First-principles data

| compound | system | method | remark | Zn 1s binding energy shift in the initial-state approximation, relative to the Zn mean in the pristine film [eV] | Zn 1s binding energy shift in the initial-state approximation, relative to the same atom without the defect [eV] |
|---|---|---|---|---|---|
| low-density a-InGaZnO$_4$ model with ρ = 4.75 g·cm⁻³ | Zn atom (bonded to 4 O; 3.77 Å from the defect) at interstitial H (charge +1; as a hydroxyl; nearest metals In at 2.6 Å, In at 2.7 Å, Zn at 3.0 Å, Zn at 3.6 Å and Zn at 3.8 Å) | r²SCAN | not checked against measurements; a learned potential made the glass; without the cell's charged background, about 0.2 eV higher per unit of positive charge; with the core hole its sign may differ | -0.26 | 0.08 |
| amorphous In-Ga-Zn oxide (In:Ga:Zn = 2:1:1) | Zn atom (bonded to 5 O; 3.95 Å from the defect) at interstitial H (charge -1; as H on metal; nearest metals Ga at 1.7 Å, Ga at 1.7 Å, Ga at 2.8 Å, Ga at 3.1 Å and Zn at 3.3 Å) | r²SCAN | not checked against measurements; a learned potential made the glass; usually not the lowest form at this charge; without the cell's charged background, about 0.2 eV higher per unit of positive charge; with the core hole its sign may differ | -0.20 | 0.11 |